At the HSE06 level, an O vacancy with added F near the interface of amorphous Al2O3 on amorphous InGaZn4O7 (6.4 Å into the amorphous InGaZn4O7 from interface 1) (remark: one site in one model; not checked against measurements) shows a binding energy (positive if bound) relative to interstitial F 7.0 Å into the amorphous InGaZn4O7 (Fermi level at the CBM of amorphous InGaZn4O7) of 0.66 eV.